MACE-MPA-0 (machine-learned potential) predicts that VWCr2 in Fm-3m has a formation energy of -0.07 eV per atom. In experiments on WO3 (P21/c), the band gap is 2.8 eV (n-type). r2SCAN+rVV10 predicts that the point defect Si$_\text{W}$ (site 2 of 2) in monoclinic WO$_{3}$ in P2$_{1}$/c, No. 14 (1 of 8 replaced) has a calculated widest gap near the Fermi level of 0.815 eV and a calculated gap between filled and empty levels of 0.815 eV. DFT (LDA) gives the point defect Cd$_\text{Ag}$ in tetragonal Sr$_{2}$AgGa$_{3}$Al$_{4}$ in P-4m2, No. 115 (1 of 4 replaced) a density of states within about 0.4 eV of the Fermi level of 0.269 states/eV per atom. mBEEF gives the point defect As$_\text{S}$ (site 2 of 2) in monoclinic Ag$_{2}$B$_{2}$S$_{3}$Se in C2, No. 5 (1 of 12 replaced) a net spin moment of the cell of 1 μB and a largest spin moment on one atom of 0.278 μB. r2SCAN+D3(BJ)-ATM gives the point defect Si$_\text{Al}$ (next to 4 P) in rhombohedral InAl$_{3}$P$_{3}$Sb in R3m, No. 160 (1 of 12 replaced) a substitution energy of 2.12 eV. DFT-r2SCAN gives the (100) surface of Ti6C2N in P42/mnm (9.9 Å film) a surface energy of 2.91 J/m². vdW-DF2 gives K substituting for Rb in RbBS3 in P21/c, #14 (site fraction 1/8) (remark: doubtful: it includes the strain energy of another functional's geometry) a substitution energy of 0.12 eV. rev-vdW-DF2 predicts that hexagonal CaPdNi$_{3}$B in P6/mmm, No. 191 has a density of states within about 0.4 eV of the Fermi level of 0.566 states/eV per atom. optB88-vdW predicts that Pt substituting for Si in CsCl-type RuSi in Pm-3m (1 in 16) (remark: doubtful: it includes the strain energy of another functional's geometry) has a substitution energy of 1.96 eV. PET-OMat-S (machine-learned potential) predicts that tetragonal FeCo$_{2}$Pt in I-4m2, No. 119 has a volume of 12.4 Å³ per atom. rMS-RPBEl predicts that monoclinic NiNb$_{2}$S$_{4}$Se$_{2}$ in C2/m, No. 12 has a density of states within about 0.4 eV of the Fermi level of 0.170 states/eV per atom. DFT-r2SCAN gives monoclinic BaAgAl$_{2}$ in C2/m, No. 12 a density of states within about 0.4 eV of the Fermi level of 0.648 states/eV per atom.